Computed values

## interstitial H at the Σ7 (321)[-111] symmetric tilt grain boundary in CsCl-type NiAl, segregant areal density 1.09 nm^-2
DFT-PBEsol results
remark: not checked against measurements
energy of segregation from the same kind of site in bulk NiAl to the most stable site (negative if bound): -0.51 eV